(10-2)-oriented BiMgVO5 surface (P2_1/c, monoclinic), outermost layer a half-occupied layer of O, subsurface a half-occupied layer of O and Mg, from the bulk band edges / hybrid DFT (HSE06) / CBM depth below vacuum: 3.84 eV
(101)-oriented tetragonal cadmium diphosphide surface, outermost layer Cd (out of CdP), subsurface P (out of CdP) and P, from the bulk band edges / DFT (r2SCAN) / CBM depth below vacuum: 3.45 eV
(010)-oriented Bi2Te2O7 surface (C2/m, monoclinic), outermost layer Bi, subsurface 2 O, from the bulk band edges / hybrid DFT (HSE06) / CBM depth below vacuum: 2.06 eV
AgAlTeSe (I212121), (011) surface, ending in Ag over Te, from the bulk band edges / r2SCAN+rVV10 / CBM depth below vacuum: 3.97 eV